DFT results

Calculations on FeCu2Al3 (space group Cmmm) with r²SCAN yield a number of 3d electrons per iron atom in filled states of 7.1, an occupied Fe 3d band center relative to the Fermi level of -1.95 eV, a number of 3d electrons per copper atom in filled states of 9.7, an occupied Cu 3d band center relative to the Fermi level of -4.26 eV, a number of 3p electrons per aluminum atom in filled states of 2.5 and an occupied Al 3p band center relative to the Fermi level of -4.46 eV.